Calculated properties

formula; symmetry; system; expt.; functional; calculated E_g [eV]
tetragonal zircon BiVO₄; -; -; -; PBEsol0; 4.39
MgCdZnO3; P3m1; -1.5% biaxial strain in the (0001) plane; -; HSE; 1.84
V₂S₃; R-3c; -; -; HSE; 0.00
Ru₂B; Pnnm; -; -; HSE; 0.00
Cu2VTeS3; Cm; -0.75% biaxial strain in the (001) plane; -; HISS+SOC; 0.00
Au₅AgAl; P4/mmm; -; -; HSE; 0.00
ordered MgAs₀.₅P₁.₅; C2; -; -; RS-DDH; 1.81
wurtzite BP; P6₃mc; -; BP (zincblende, F-43m): band gap 2.1 eV (300 K); CAM-B3LYP; 4.71